zinc-blende ZnSe (space group F-43m, No. 216), Li–Li complex (LiZn–LiZn), Cs geometry, charge q = 0
functional: PBEsol at r²SCAN's lattice
mean distance from Li to 2 Se neighbours (for the defect's Li with the shorter distance to its nearest Se, 64-site cell, one k-point): 2.382 Å
mean distance from Li to 3 Se neighbours (for the defect's Li with the longer distance to its nearest Se, 64-site cell, one k-point): 2.447 Å